Calculated properties

SO2 (Aea2), +2% uniaxial strain along [010], other dimensions held by PBEsol+D3(BJ) => me* 1.91 mₑ
orthorhombic strontium pyrotantalate (Cmc21), uniaxially strained by -1.5% along [010] by PBEsol => me* 0.71 mₑ
triclinic CuFeBr2I2 (P1), (001) biaxial strain, ε = +2% by r2SCAN => me* 5.38 mₑ
monoclinic TeS3O8 (C2) by SCAN+rVV10 (remark: doubtful) => me* 5.33 mₑ